At the r2SCAN level, Ba2Pt3InGa4 in P-4m2, tetragonal shows a Fermi-level density of states g(EF) in the presence of SOC of 0.54 per eV per atom.